| Formula | Space group | Theory | Result | measured |
|---|---|---|---|---|
| triclinic TaZnO₃F | P-1, #2 | DFT-r2SCAN | mean phonon frequency (Zn) 176 cm-1; mean phonon frequency (Ta) 190 cm-1; mean phonon frequency (O) 469 cm-1; mean phonon frequency (F) 288 cm-1 | - |
| orthorhombic CoRb₃O₂ | Pnma, #62 | DFT-r2SCAN | mean phonon frequency (Rb) 79 cm-1; mean phonon frequency (Co) 192 cm-1; mean phonon frequency (O) 315 cm-1 | - |
| Sr3AlHO4 | I4/mcm | DFT-r2SCAN | mean phonon frequency (Sr) 139 cm-1; mean phonon frequency (Al) 486 cm-1; mean phonon frequency (O) 378 cm-1; mean phonon frequency (H) 893 cm-1 | - |
| metavariscite (AlPO₄·2H₂O) | - | DFT-r2SCAN | mean phonon frequency (Al) 414 cm-1; mean phonon frequency (H) 1675 cm-1; mean phonon frequency (P) 658 cm-1; mean phonon frequency (O) 515 cm-1 | - |
| hexagonal Mg₃Ag₅F₁₂ | P-62m, #189 | DFT-r2SCAN | mean phonon frequency (Ag) 83 cm-1; mean phonon frequency (Mg) 334 cm-1; mean phonon frequency (F) 255 cm-1 | - |
| monoclinic Y₆N₅ | C2/m, #12 | DFT-r2SCAN | mean phonon frequency (Y) 180 cm-1; mean phonon frequency (N) 394 cm-1 | - |
| monoclinic K₂P₂O₅F₂ | C2/c, #15 | DFT-r2SCAN | mean phonon frequency (K) 126 cm-1; mean phonon frequency (P) 633 cm-1; mean phonon frequency (O) 499 cm-1; mean phonon frequency (F) 345 cm-1 | - |
| tetragonal Ca₅Si₃ | I4/mcm, #140 | DFT-r2SCAN | mean phonon frequency 178 cm-1; Debye temperature of the mean phonon frequency 341 K; widest phonon gap 119 cm-1; zero point energy 33.1 meV/atom; isochoric specific heat at 298 K 0.655 J/(g K) | - |
| tetragonal ULiN₂ | I4₁/amd, #141 | DFT-r2SCAN | mean phonon frequency (Li) 326 cm-1; mean phonon frequency (U) 146 cm-1; mean phonon frequency (N) 395 cm-1 | - |
| D03 CoFe₃ | - | DFT-r2SCAN | mean phonon frequency (Fe) 235 cm-1; mean phonon frequency (Co) 227 cm-1 | - |
| monoclinic TiCr₂Na₂S₆ | C2/m, #12 | DFT-r2SCAN | mean phonon frequency (Na) 157 cm-1; mean phonon frequency (Cr) 221 cm-1; mean phonon frequency (Ti) 181 cm-1; mean phonon frequency (S) 253 cm-1 | - |
| cubic barium silicide | - | DFT-r2SCAN | mean phonon frequency 192 cm-1; Debye temperature of the mean phonon frequency 369 K; widest phonon gap 23 cm-1; zero point energy 35.7 meV/atom; isochoric specific heat at 298 K 0.355 J/(g K) | BaSi2 (Pnma): Debye temperature 260 K |
| orthorhombic Mg₈B₅N₁₀I | Imma, #74 | DFT-r2SCAN | mean phonon frequency (Mg) 314 cm-1; mean phonon frequency (B) 778 cm-1; mean phonon frequency (N) 588 cm-1; mean phonon frequency (I) 64 cm-1 | - |
| orthorhombic rubidium fluoroberyllate | Pnma, #62 | DFT-r2SCAN | mean phonon frequency (Rb) 85 cm-1; mean phonon frequency (Be) 725 cm-1; mean phonon frequency (F) 266 cm-1 | - |
| orthorhombic MnMg₂O₄ | Cmmm, #65 | r²SCAN+U | mean phonon frequency (Mg) 334 cm-1; mean phonon frequency (Mn) 357 cm-1; mean phonon frequency (O) 481 cm-1 | - |
| LaMg3As3 | R-3 | r²SCAN+rVV10 | mean phonon frequency (La) 104 cm-1; mean phonon frequency (Mg) 236 cm-1; mean phonon frequency (As) 148 cm-1 | - |